First-principles data

Q: What does DFT (r2SCAN) give for the recoil ejection of Cl from the surface of Ge(100)-(2×1), with one Cl on each dimer atom (kick along the outward normal to the Cl atom, which has 1 Cl-Ge bond to the surface and is outermost, 1.28 nm² cell at 0 K)?
A: The length of its Cl-Ge bond to the surface (before the kick) is 2.16 Å and the Bader charge of the kicked Cl (before the kick) is -0.49 e.